Simulation summary

## germanium nitride (P31c)
RPBE results
electron effective mass: 0.26 m_e

## spinel hafnium(IV) nitride
GLLB-SC results
electron effective mass: 0.37 m_e

## YGaN₂ (P4̄m2)
PBE results
electron effective mass: 0.23 m_e

## YSc2InN4 (I4/mmm)
r2SCAN results
electron effective mass: 0.36 m_e

## ScIn₂GaN₄ (P3m1), under biaxial strain of +2.4% in the (0001) plane
GLLB-SC results
electron effective mass: 0.16 m_e

## Sc₂GaAl₂N₅ (R3̄m), at the lattice parameters of Sc₂InAl₂N₅
PBEsol results
electron effective mass: 0.38 m_e

## hafnium germanate (I4̄m2)
LDA results
electron effective mass: 0.52 m_e

## Sc₂AlInN₄ (Imma), Imma site ordering, fraction of unlike pairs = 62%
PBEsol results
electron effective mass: 0.38 m_e

## GaTaC₂ (P6₃mc)
revPBE results
electron effective mass: 0.60 m_e

## InGaZnO4 (R3m)
PBEsol results
electron effective mass: 0.19 m_e
expt.: InGaZnO4 (amorphous): electron mass 0.34 m_e

## MgTeO (R3)
RPBE results
electron effective mass: 0.51 m_e

## Ga3Al5As8 (P3m1), +2.4% biaxial strain in the (11-20) plane
LDA results
electron effective mass: 0.07 m_e

## HfTi₃O₈ (Cm), under biaxial strain of -1% in the (100) plane
GFN1-xTB (tight binding) results
remark: doubtful
electron effective mass: 3.74 m_e

## NaCuO (I4/mmm), -4.5% biaxial strain in the (100) plane, other dimensions held
PBEsol+U results
electron effective mass: 0.61 m_e

## Sc₄InB₂N₇ (Cm), under biaxial strain of -0.5% in the (001) plane
PBE results
electron effective mass: 0.63 m_e

## HfSSe (R3m), under uniaxial strain of +2% in the [11̄00] direction, other dimensions fixed
PBE+D3(BJ) results
electron effective mass: 0.28 m_e

## rubidium hexafluorosilicate (Fm3̄m), at the lattice parameters of K₂SiF₆
PBEsol+D3 results
electron effective mass: 0.51 m_e

## Al6PAs3Sb2 (P3m1), at 4 GPa
r2SCAN results
electron effective mass: 0.36 m_e

## Al₄As₃Sb (Cm), under biaxial strain of +4.5% in the (010) plane
LDA results
electron effective mass: 0.08 m_e

## manganese telluride (Cmc2₁), ε_[010] = +1.5%, uniaxial
vdW-DF2 results
remark: doubtful: the k-points may have missed a band edge, or a crossing of bands
electron effective mass: 2.00 m_e

## Cd₅ZnS₅Se (P2)
PBEsol results
electron effective mass: 0.11 m_e

## Na₂CaZnF₆ (P4/mmm)
PBEsol results
electron effective mass: 0.58 m_e

## α-SnSe (Pnma)
PBE results
electron effective mass: 0.15 m_e

## SnSi₅C₆ (R3)
PBE+D3(BJ) results
electron effective mass: 0.36 m_e

## InGa₃Al₂P₆ (P3m1)
PBE results
electron effective mass: 0.12 m_e

## Mg₂SnSiN₄ (I4̄), ε_[001] = +0.8%, uniaxial
LDA results
electron effective mass: 0.25 m_e

## Al₂TaNbO₈ (Cm)
PBEsol results
electron effective mass: 1.44 m_e

## theta-alumina, ε_[001] = -2%, uniaxial
mBJ results
electron effective mass: 0.43 m_e

## Zr3SiO8 (Amm2)
SCAN results
electron effective mass: 1.32 m_e

## BaBeS₄ (P2₁/c)
PBEsol results
remark: doubtful
electron effective mass: 0.63 m_e

## BaSr₂Ti₃O₉ (P4/mmm), ε_[110] = -1.5%, uniaxial
LDA results
electron effective mass: 0.52 m_e

## Zr₂N₂O (I4/mmm)
SCAN results
remark: doubtful
electron effective mass: 0.37 m_e